crystal & space group & theory & remark & result \\
\hline
PdSnSb$_{2}$ & Cmmm & r²SCAN-L & - & volume 25.0 Å³/atom \\
Fe2Pd3Ni & C2/m & SOGGA11 & - & net moment 1.29 μB/atom \\
NiPt$_{5}$Fe$_{2}$ & I4/mmm & r²SCAN & - & density 16.77 g/cm³; mean distance to the nearest neighbour 2.706 Å; lattice constant a 5.480 Å; lattice constant c 7.555 Å; mean distance from Ni to its 12 nearest neighbours 2.717 Å; mean distance from Pt to its 12 nearest neighbours 2.717 Å \\
ScBiO$_{3}$ & Cc & GGA-PBEsol & without LO-TO splitting & top optical phonon 655 cm-1 \\